{"compound": "PdAu4Ag3", "space_group": "I4/mmm", "system": "-1.2% biaxial strain in the (001) plane", "method": "PBEsol", "average DOS within approximately ±0.2 eV of the Fermi level [states/eV per atom]": 0.294, "E(ε) − E(0) [meV per atom]": 1.880, "average in-plane stress (tensile positive) [GPa]": -1.510}
{"compound": "SmCo3B2", "space_group": "P6/mmm", "system": "-3.6% uniaxial strain along [0001]", "method": "PBEsol", "average DOS within approximately ±0.2 eV of the Fermi level [states/eV per atom]": 1.844, "spin polarisation in the vicinity of the Fermi level [%]": 67.46, "maximum atom-resolved spin moment [μB]": 5.297, "E(ε) − E(0) [meV per atom]": 4.086, "uniaxial stress (tension positive) [GPa]": -1.921}